First-principles data

Zr5Pt3 (P63/mcm) by r2SCAN -> states at Fermi level with spin-orbit coupling 0.90 per eV per atom, cohesive energy with spin-orbit coupling 6.34 eV/atom
Mg₄Rh₂GaSi (P6̄m2, hexagonal) by r2SCAN -> reflectance (450 nm) 56 %, reflectance (550 nm) 56 %, reflectance (633 nm) 57 %, reflectance (650 nm) 56 %
Sr₂GeS₈O₂₈ (P2₁/c, monoclinic) by r2SCAN -> electron mass (at 3° from c) 6.2 m_e, electron mass (along b) 6.4 m_e, electron mass (at 3° from the normal to the bc plane) 21 m_e
Pd₂Pt₃Al₃ (Immm, orthorhombic) by r2SCAN -> permittivity at 633 nm (ε1) -8.9, permittivity at 633 nm (ε2) 18
La3Pd4Ga4 (Immm) by r2SCAN -> mean Bader charge (La) 1.56 e, mean Bader charge (Pd) -0.94 e, mean Bader charge (Ga) -0.23 e
Sc₆In₅Ga (Cmmm, orthorhombic) by r2SCAN -> volume 21.7 Å³/atom
SrNiIn₄ (Cmcm, orthorhombic) by r2SCAN -> bulk modulus 56 GPa
Pd₂GaAl₂ (P3̄m1, trigonal) by r2SCAN -> interband ε2 (0.5 eV) 17, interband ε2 (0.75 eV) 13, interband ε2 (1 eV) 12, interband ε2 (1.25 eV) 11, interband ε2 (1.5 eV) 15, interband ε2 (2 eV) 16
Hf3ZrAg2 (P4mm) by r2SCAN -> states at Fermi level with spin-orbit coupling 0.39 per eV per atom
BaGa₂Se₄ (Cccm, orthorhombic) by r2SCAN+rVV10 -> quadrupole coupling size (Ga) 7.28 MHz, highest NQR line (Ga) 3.69 MHz
Zr₆ON₅ (C2/m, monoclinic) by r2SCAN -> mean Bader basin volume (Zr) 11.8 Å³, mean Bader basin volume (O) 11.9 Å³, mean Bader basin volume (N) 12.5 Å³
Cs₂K₃PuO₆ (C2/m, monoclinic) by r2SCAN -> electron mass (at 3° from [10−1]) 15 m_e, electron mass (at 9° from [101]) 28 m_e, electron mass (along b) 38 m_e